DFT results

Within r²SCAN (our DFT code, free layers: 2, k points: 12, layers: 4), oxygen adsorbed on +1%-strained Ru(0001) with a subsurface Rh layer is found to have an O adsorption energy (θ = 1/2 → 1 ML) of -1.99 eV.
Within LDA (VASP, on a learned potential's structure, mesh ang: 32), a Σ11(113) grain boundary in Rh with S for its roomy atom is found to have a GB segregation energy E_seg per defect of -0.91 eV and a grain-boundary energy γGB of -0.67 J/m².
a (20-23) grain boundary in Ru with C in hole 1 was studied in r2SCAN, where its grain-boundary free volume equals 0.363 Å and its specific resistance equals 0.676 fΩ m².
the Σ13(510) GB of Mo (V_Mo at the tightly packed site) was studied in r²SCAN (VASP, on a learned potential's structure, cutoff ev: 450, mesh ang: 45, semicore: True), where its GB segregation energy E_seg per defect equals -2.96 eV and its grain-boundary energy γGB equals 2.02 J/m².
Ge hopping along O-Si⁴⁺-O in amorphous SiO2, model A (around 9: Si-O-Si 123° and 127°) at -10.0% strain was studied in r²SCAN (CP2K, relaxed, arrangements: 3), where its formation energy with the atom's chemical potential taken in crystalline Si equals 4.45 eV.
the Cu Σ5(210) grain boundary was studied in r2SCAN, where its grain-boundary energy γGB equals 1.008 J/m², its grain-boundary free volume equals 0.339 Å and its specific resistance equals 0.141 fΩ m².
the monolayer Pt/Ru(0001) surface with oxygen adsorbed from 1000 L of O₂ at 400 K was studied in r²SCAN (VASP), where its E_ads of the last O atoms equals -0.43 eV and its average oxygen chemisorption energy equals -0.37 eV.
the Se-on-Ge defect in atomic layer 5 (site 3, next to 1 Ge and 3 Si atoms) of the Si₀.₅Ge₀.₅/amorphous Ti₀.₅₀(Si,Ge)0.50 junction, sample 4 was studied in a tunnelling model on HSE06 with spin–orbit coupling, where its log₁₀(ρc in Ω·cm²) equals -9.36.
P_Si at film site 1 (coordinated by 3 Ti and 3 Si) of the a-Ti₀.₅₀(Si,Ge)0.50/Si₀.₅Ge₀.₅ contact (sample 14) was studied in r2SCAN, where its V_doped − V_undoped equals -1.75 Å^3, its residual energy E_res after removing the dopant equals 0.00085 eV and its magnitude of the irreversible volume change left after dopant removal equals 0.032 Å^3.
a-Ni₀.₅₀Si₀.₅₀/Si interface model 3 with C_Si in plane 1 (site 1, 4 Si in the first shell) was studied in r2SCAN, where its V_doped − V_undoped equals -17.7 Å^3, its residual energy E_res after removing the dopant equals 0.00025 eV and its magnitude of the irreversible volume change left after dopant removal equals 0.065 Å^3.
W Σ11(332) GB + B_i (site 2) + N_i (site 3) + Si_W (loose site) was studied in r²SCAN (CP2K, on a learned potential's structure, f shell: True, mesh ang: 28, transmission mesh ang: 130), where its specific resistance equals 2.037 fΩ m².
the As-on-Ge defect in atomic layer 5 (site 3, next to 3 Ge and 1 Si atoms) of the Si₀.₅Ge₀.₅/amorphous Ti₀.₅₀(Si,Ge)0.50 junction, sample 9 was studied in a tunnelling model on HSE06 with spin–orbit coupling, where its log₁₀(ρc in Ω·cm²) equals -9.51.
Within r²SCAN (VASP, on a learned potential's structure, cutoff ev: 450, mesh ang: 32, semicore: True), a (11-23) grain boundary in Ru with S in hole 2 is found to have a GB segregation energy E_seg per defect of -2.33 eV.
Within r²SCAN (our DFT code, on a learned potential's structure), the (10-13) grain boundary of Ru interstitially co-doped with S at site 1 and O at site 3 is found to have a specific resistance of 0.696 fΩ m².
a-Ti₀.₃₃Si₀.₆₇/Si interface model 4 with As_Si in plane 3 (site 1, 4 Si in the first shell) was studied in r²SCAN (our DFT code, unrelaxed), where its segregation energy E_seg from the bulk equals -0.49 eV and its change in electron barrier height (ΔΦB,n) equals -0.782 eV.
a substitutional gallium impurity at the amorphous-Ti₀.₅₀Si₀.₅₀-on-Si contact (sample 15, atomic plane 1, Si site 3, first shell of 2 Ti and 3 Si) was studied in r²SCAN (our DFT code, on VASP's structure), where its segregation energy E_seg from the bulk equals -0.95 eV and its change in electron barrier height (ΔΦB,n) equals 0.099 eV.